DFT results

- (110) AgAsCu₂S₄ surface (space group Pmn2₁): r2SCAN meta-GGA surface energy 0.23 J/m^2